We ran DFT-r2SCAN on orthorhombic As1 Fe1 P1 (#31) and found that its K/G is 1.15, its vl is 7.45 km/s, its transverse sound velocity is 4.73 km/s, its average sound velocity is 5.20 km/s, its Debye temperature is 646 K and its κ_min is 1.6 W/m-K.
When hexagonal Au2 Ga1 Y1 (#194) is calculated with DFT-r2SCAN, the bulk elastic modulus is 109 GPa.
We ran DFT-r2SCAN on orthorhombic Nb5 Ru1 (#65) and found that its elastic stiffness C11 is 267 GPa, its elastic stiffness C12 is 192 GPa, its elastic stiffness C13 is 135 GPa, its elastic stiffness C22 is 283 GPa, its elastic stiffness C23 is 136 GPa and its elastic stiffness C33 is 333 GPa.
When tetragonal Al3 Co2 Ni1 (#123) is calculated with r2SCAN + SOC, the anisotropy constant K is 0.041 MJ/m³ and the MCA energy is 0.0089 meV per magnetic atom.